the gas-phase ion-pair formation e⁻ + MgH(NMe2) → MgH⁺ + NMe2⁻ + e⁻ was studied in PBE0-D3(BJ)//ωB97X-D3(BJ) (remark: not checked against measurements), where its thermochemical threshold energy at 0 K equals 9.37 eV.
Within rev-vdW-DF2, Br atom transfer from adsorbed AlHBr2 to the Al-terminated Al3Ti(110) surface, leaving AlHBr* (remark: this method missed its lab check; the top lies below the separated reactants or products) is found to have an activation barrier from the adsorbed reactant of 0.27 eV and an energy of the transition state relative to the gas-phase reactant of -1.85 eV.
Within ωB97M-V//r2SCAN+rVV10, the etch step *In + *OH + HCl(g) → *In-Cl + H2O(g) (HCl turning OH into H2O, with its Cl going to In; once the site has reacted with 1 HCl) on uncovered amorphous InGaZnO4 surface (1.16 nm² surface cell) (remark: not checked against measurements; one patch of a glass that a learned potential made; the reference surface relaxed to a lower form) is found to have an activation barrier (from the adsorbed state) of 0.51 eV and a transition-state energy (relative to the separated reactants) of -0.06 eV.
Within PBEsol, wurtzite Al0.75Sc0.25N with La on 2.08% of the cation sites (stress-free, one quasi-random Al35Sc12LaN48 cell) is found to have a static permittivity perpendicular to c (at fixed strain) of 10.07 and a static permittivity along c (at fixed strain) of 13.42.
iPrOH adsorbed on bare NiSi(010), in the setting Pnma, whose b is the shortest axis (coverage 0.89 × 10¹⁴ cm⁻², molecular state) was studied in r2SCAN+rVV10 (remark: the thin slab distorts; the surface is metastable, as it has a lower form), where its shortest bond from adsorbate O to surface Si equals 1.84 Å, its largest change in C-O bond length on adsorption equals 0.067 Å, its largest change in O-H bond length on adsorption equals 0.041 Å and its largest change in C-C bond length on adsorption equals -0.013 Å.
Al on B's site in BN in F-43m (neutral, 1e20 defects/cm³) was studied in r2SCAN + T-matrix and Boltzmann transport (remark: this method missed its lab check), where its mean phonon-defect scattering rate from the mass change alone (3 THz) equals 0.039 ns⁻¹, its mean phonon-defect scattering rate from the mass change alone (4 THz) equals 0.13 ns⁻¹, its mean phonon-defect scattering rate from the mass change alone (6 THz) equals 0.85 ns⁻¹, its mean phonon-defect scattering rate from the mass change alone (8 THz) equals 3.8 ns⁻¹, its mean phonon-defect scattering rate from the mass change alone (12 THz) equals 57 ns⁻¹ and its mean phonon-defect scattering rate from the mass change alone (16 THz) equals 80 ns⁻¹.
Within HSE06+D3(BJ), an O vacancy near the interface of amorphous HfO2 on monolayer WS2 (1.1 Å into the amorphous HfO2 from interface 1, total charge +2, reaction: H in the O vacancy + H on a nearby anion → the vacancy + H2) (remark: one path at one site in one model; may include a change elsewhere in the stack; not checked against measurements) is found to have a reverse barrier of 1.24 eV.
Within r2SCAN+rVV10, adsorbed S atom (S_ad) on free-standing monolayer 1T-SnS2 (remark: such values missed their lab check) is found to have a transition level above valence band (+2/0) of 0.31 eV, a transition level below conduction band (+2/0) of 1.64 eV and a transition level relative to the vacuum level (+2/0) of -6.80 eV.
Within transition-state theory on r2SCAN+rVV10, the reaction [C11H19O2]* + Hf(NMe2)4 → NMe2* + [C11H19O2]Hf(NMe2)3* (Hf(NMe2)4 = tetrakis(dimethylamido)hafnium) at a full inhibitor layer of 2,2,6,6-tetramethyl-3,5-heptanedione (enol) (bound by Hthd + OH* → C11H19O2* + H2O; 1.4 per nm²), less one molecule per cell, on amorphous SiO2 with 4.1 OH per nm² (1.45 nm² cell, gas at 10 Pa) (remark: not checked against measurements; from a constrained structure, not a true saddle; one patch of a glass that a learned potential made; the slab has a lower form; with estimated vibrations) is found to have a log10 of the prefactor of the reaction from the adsorbed state in s⁻¹ (250 °C) of 13.1 and a log10 of the rate constant of the reaction from the adsorbed state in s⁻¹ (250 °C) of -6.4.
polar Pca2₁ Hf0.5Zr0.5O2 containing Er on 6.25% of cation sites together with compensating O-site vacancies on 1.56% of O sites ((001) film, 0% biaxial strain, Hf15Zr15Er2O63 SQS cell, single domain, axis 1 = long axis, axis 3 ∥ P (fluorite reference)) was studied in LDA (remark: not checked against measurements), where its elastic constant C11 equals 396 GPa, its elastic constant C22 equals 391 GPa, its elastic constant C33 equals 381 GPa, its elastic constant C23 equals 135 GPa, its elastic constant C13 equals 133 GPa and its elastic constant C12 equals 167 GPa.
dissociative electron attachment to gas-phase ZnCl(O2CH) producing ZnCl⁻ and O2CH was studied in B2GP-PLYP-D3(BJ)//ωB97X-D3(BJ) (remark: not checked against measurements), where its thermochemical threshold energy at 0 K equals 2.43 eV.
one H-for-Si substitution 2.5 Å deep in tetragonal WSi2(112) with Si termination (H sits at the side of the vacancy, whose formation is included) was studied in r2SCAN+rVV10 on rescaled rev-vdW-DF2 geometries (remark: the same calculation in rev-vdW-DF2 missed its lab check on pure metals), where its substitution energy (H taken from gaseous ½ H2, Si returned to solid Si) equals 1.74 eV and its segregation energy (from the like site 4.4 Å deep, negative if this site is favored) equals -0.51 eV.
Within RPBE//r2SCAN+rVV10, the removal of one surface atom as SiCl4(g) on initially bare Si(100), with buckled dimers (p(2×2)), after adsorbing 10.2 Cl per nm² (1.18 nm² cell) (remark: not checked against measurements; a rebuilt layer, which a real surface needn't reach; an upper bound) is found to have a removal energy (at the easiest site found, with any ligands taken from the surface) of -0.39 eV.
Within harmonic transition-state theory on optB88-vdW//rev-vdW-DF2, the decomposition of surface-bound CHNHC to surface-bound CHNC and hydrogen adatom on Ru(10-11) (remark: the same calculation in rev-vdW-DF2 missed its lab check on barriers) is found to have a log10 of the forward rate constant in s⁻¹ (200 °C) of 3.2, a log10 of the forward rate constant in s⁻¹ (300 °C) of 5.0, a log10 of the forward rate constant in s⁻¹ (400 °C) of 6.3 and a log10 of the backward rate constant in s⁻¹ (300 °C, per site at unit coverages) of 2.8.
A self-supporting film (orientation (110), thickness 1.05 nm) of ruthenium aluminide (RuAl) in Pm-3m, cubic (slab of 5 atomic layers, ordered O adlayer (7.9 atoms/nm²) on the top surface) was studied in PBEsol on rescaled r2SCAN geometries (remark: functionals differ widely on its moments), where its largest atomic magnetic moment equals 0.00 μB.
Within PBE0-D3(BJ), gaseous [InMe2(NEt2)]2 is found to have a dipole moment of 0.08 D, a HOMO energy of -6.30 eV, a calculated HOMO-LUMO gap of 5.89 eV, a zero-point energy of 1107.4 kJ/mol, a standard entropy at 298 K of 739 J/(mol K) and a harmonic wavenumber of the strongest infrared band of 713 cm-1.
Within ωB97M-V//r2SCAN+rVV10, the reaction HfBr3* + F* + SiBr4(g) → HfBr4* + SiFBr3(g) at a top Hf atom (originally bonded to 6 F) on HfF4(100) (1.52 nm² cell) (remark: not checked against measurements; a state may be metastable) is found to have a reaction energy of the ligand's uptake of 0.64 eV.
the gas-phase reaction ZrCp2Me2 + HF → ZrCp2MeF + CH4 was studied in CCSD(T)//PBE0-D3(BJ) (remark: not checked against measurements), where its reaction enthalpy at 298 K equals -208.2 kJ/mol.
RuCl4(ad) + SiH3(ad) → RuCl3(ad) + SiH3Cl(ad) on RuSi(110) (CsCl prototype, Ru/Si termination) was studied in RPBE//rev-vdW-DF2 (remark: this method puts whole depositions too far uphill), where its reaction energy (each species adsorbed separately) equals -0.77 eV.
Within transition-state theory on r2SCAN+rVV10, HfCl4 adsorbed on a full inhibitor layer of trichloro(propyl)silane (bound by Si(nPr)Cl3 + H* → SiC3H7Cl2* + HCl; 2.6 per nm²) on amorphous Si3N4, surface groups: 4.3 NH2/nm² + 4.3 NH/nm² (cell footprint 1.16 nm², gas pressure set to 10 Pa) (remark: not checked against measurements; one patch of a glass that a learned potential made; the slab has a lower form; with estimated vibrations) is found to have a log10 of the equilibrium fractional coverage by the intact molecule, ignoring reactions (250 °C) of -8.4.
Within r2SCAN, an O vacancy with added S near the interface of amorphous Al2O3 on amorphous InGaZnO4 (1.2 Å into the amorphous Al2O3 from interface 1) (remark: one site in one model; a metastable level in HSE06; the glass itself may hold the carrier; the same calculation in HSE06 missed its lab check) is found to have a transition level above valence band of amorphous InGaZnO4 (+2/+1) of 0.50 eV.
Within B2GP-PLYP-D3(BJ)//ωB97X-D3(BJ), the gas-phase dissociative electron attachment e⁻ + Ir(thd)(CO)2 → Ir(CO)2⁻ + thd (thd: 2,2,6,6-tetramethyl-3,5-heptanedionato) (remark: not checked against measurements) is found to have a thermochemical threshold energy at 0 K of 2.55 eV.
An O_{P} center in indium phosphide (InP) (in the q = +1 charge state) was studied in HSE06, where its distance from O to In (the 4 nearest In) equals 2.37 Å and its stretching force constant between O and In (the 4 nearest In) equals 0.3 eV/Å².
the reaction 1/2 [RhCl3]2(g) → Rh(s) + 3/2 Cl2(g) was studied in ωB97M(2) with measured sublimation enthalpies (remark: the same calculation in ωB97M-V missed its lab check), where its reaction enthalpy at 298 K equals 0.72 eV.